An ordered alloy with Cd substituting for 1 of 8 In atoms in InP in F$\bar{4}$3m (neutral In7CdP8 cell of symmetry F-43m, in shear on (111) along [11-2], other stresses relaxed) was studied in DFT (r2SCAN), where its strain along the plane normal under 1.4% shear equals 0.0 %, its strain along the plane normal under 3.5% shear equals 0.0 %, its strain along the plane normal under 7% shear equals -0.1 %, its strain along the plane normal under 10.5% shear equals -0.2 %, its strain along the plane normal under 14% shear equals -0.4 % and its strain along the plane normal under 17.5% shear equals -0.5 %. Within DFT (r2SCAN), tetragonal W$_5$Si$_3$ in I4/mcm (W5Si3-type structure, in shear on (110) along [1-11], other stresses relaxed) is found to have a strain along the plane normal under 21% shear of 3.4 %, a strain along the plane normal under 22.8% shear of 4.1 % and a strain along the plane normal under 24.5% shear of 4.8 %. Within DFT (r2SCAN), orthorhombic Ni$_2$Si in Pnma (Co2Si-type structure, axes b < a < c, in shear on (010) along [001], other stresses relaxed) is found to have a strain along the plane normal under 1.4% shear of 0.0 %, a strain along the plane normal under 3.5% shear of 0.1 %, a strain along the plane normal under 7% shear of 0.5 %, a strain along the plane normal under 10.5% shear of 1.2 %, a strain along the plane normal under 14% shear of 2.1 % and a strain along the plane normal under 17.5% shear of 3.2 %. Within DFT (r2SCAN), rhombohedral Ga$_2$O$_3$ in R$\bar{3}$c (corundum-type structure, in shear on (0001) along [2-1-10], other stresses relaxed) is found to have a strain along the plane normal under 1.4% shear of 0.0 %, a strain along the plane normal under 3.5% shear of 0.1 %, a strain along the plane normal under 7% shear of 0.3 %, a strain along the plane normal under 10.5% shear of 0.6 %, a strain along the plane normal under 12.2% shear of 0.9 % and a strain along the plane normal under 14% shear of 1.2 %. hexagonal Co in P6$_3$/mmc (under a constant hydrostatic pressure of 4 GPa, in shear on (0001) along [1-100], other stresses relaxed, stress and strain counted from the hydrostatic state) was studied in DFT-PBEsol, where its strain along the plane normal under 14% shear equals 0.6 %. Within DFT (r2SCAN), cubic InSb in F$\bar{4}$3m (in shear on (111) along [-1-12], other stresses relaxed) is found to have a strain along the plane normal under 21% shear of 1.2 %, a strain along the plane normal under 24.5% shear of 1.6 %, a strain along the plane normal under 28% shear of 1.9 %, a strain along the plane normal under 31.5% shear of 2.0 % and a strain along the plane normal under 35% shear of 1.5 %. Within DFT (r2SCAN), tetragonal Pt$_2$Si in I4/mmm (in shear on (010) along [100], other stresses relaxed) is found to have a strain along the plane normal under 1.4% shear of 0.1 %, a strain along the plane normal under 2.4% shear of 0.2 %, a strain along the plane normal under 3% shear of 0.2 %, a strain along the plane normal under 3.5% shear of 0.3 % and a strain along the plane normal under 3.9% shear of 0.4 %. hexagonal WC in P$\bar{6}$m2 (WC-type structure, in shear on (11-20) along [0001], other stresses relaxed) was studied in DFT (r2SCAN), where its strain along the plane normal under 1.4% shear equals 0.0 %, its strain along the plane normal under 3.5% shear equals 0.1 %, its strain along the plane normal under 7% shear equals 0.4 %, its strain along the plane normal under 10.5% shear equals 0.8 %, its strain along the plane normal under 14% shear equals 1.4 % and its strain along the plane normal under 17.5% shear equals 2.1 %. Within DFT (r2SCAN), cubic SiC in F$\bar{4}$3m (in shear on (001) along [100], other stresses relaxed) is found to have a strain along the plane normal under 21% shear of 4.1 %, a strain along the plane normal under 24.5% shear of 5.2 %, a strain along the plane normal under 28% shear of 6.3 %, a strain along the plane normal under 31.5% shear of 7.4 %, a strain along the plane normal under 35% shear of 8.7 % and a strain along the plane normal under 35.9% shear of 9.5 %. Within DFT (r2SCAN), tetragonal IrO$_2$ in P4$_2$/mnm (rutile-type structure, in shear on (001) along [010], other stresses relaxed) (remark: run without spin, though a magnetic state lies lower at the highest stress) is found to have a strain along the plane normal under 36.8% shear of -2.7 % and a strain along the plane normal under 38.5% shear of -3.9 %. Within DFT (r2SCAN), hexagonal VSi$_2$ in P6$_2$22 (C40 structure, in shear on (11-21) along [-12-1-3], other stresses relaxed) is found to have a strain along the plane normal under 21% shear of 3.0 %, a strain along the plane normal under 22.8% shear of 3.5 % and a strain along the plane normal under 24.5% shear of 4.2 %. cubic BaF$_2$ in Fm$\bar{3}$m (fluorite-type structure, in shear on (001) along [100], other stresses relaxed) was studied in DFT (r2SCAN), where its strain along the plane normal under 1.4% shear equals 0.0 %, its strain along the plane normal under 3.5% shear equals 0.0 %, its strain along the plane normal under 7% shear equals 0.1 %, its strain along the plane normal under 10.5% shear equals 0.2 %, its strain along the plane normal under 14% shear equals 0.4 % and its strain along the plane normal under 17.5% shear equals 0.7 %. cubic Ru in Fm$\bar{3}$m (in biaxial tension in (111), equal strains in the plane, free along its normal) was studied in DFT (r2SCAN) (remark: run without spin, though a magnetic state lies lower at the highest stress; past the first instability in r2SCAN), where its ε$_⊥$ at biaxial strain ε$_∥$ = 15% equals -8.1 % and its ε$_⊥$ at biaxial strain ε$_∥$ = 16% equals -9.2 %.